Simulation summary

| crystal | symmetry | system | method | result |
|---|---|---|---|---|
| Co2 Mo1 Ta1 | Cmmm, No. 65 | Pd atom occupying a Co lattice site (Pd_Co), x_Pd = 6.25% | GGA-PBEsol | D(E) averaged from about 0.4 eV below to about 0.4 eV above EF 0.940 states/eV per atom |
| Zr2InC MAX phase | P63/mmc, No. 194 | - | GGA-PBE | D(E) averaged from about 0.4 eV below to about 0.4 eV above EF 0.323 states/eV per atom |
| C3 Ge1 Si4 | P-43m, No. 215 | neutral Ge interstitial (Ge_i), simulation box of 32 atoms | GGA-PBE | D(E) averaged from about 0.4 eV below to about 0.4 eV above EF 0.101 states/eV per atom |
| Ag1 Al1 | Pm, No. 6 | - | optB88-vdW | D(E) averaged from about 0.4 eV below to about 0.4 eV above EF 0.307 states/eV per atom |
| Hf1 Se4 Ti1 | P-3m1, No. 164 | neutral interstitial O (O_i), simulation box of 24 atoms | rev-vdW-DF2 | D(E) averaged from about 0.4 eV below to about 0.4 eV above EF 0.294 states/eV per atom |
| B2 Fe1 Ni1 | P21/m, No. 11 | neutral B monovacancy (V_B) (site 2 of 2), simulation box of 32 atoms | GGA-PBE | D(E) averaged from about 0.4 eV below to about 0.4 eV above EF 0.503 states/eV per atom; spin polarization near EF -26.71 %; total spin moment per cell 3.867 μB; largest local magnetic moment (spin contribution) 1.148 μB |
| C1 Hf2 Si1 | Pmn21, No. 31 | Bi atom occupying a Si lattice site (Bi_Si), on 1 of 8 sublattice sites | rev-vdW-DF2 | D(E) averaged from about 0.4 eV below to about 0.4 eV above EF 0.448 states/eV per atom |
| Mo2GaC MAX phase | P63/mmc | - | GGA-PBE | D(E) averaged from about 0.4 eV below to about 0.4 eV above EF 0.597 states/eV per atom |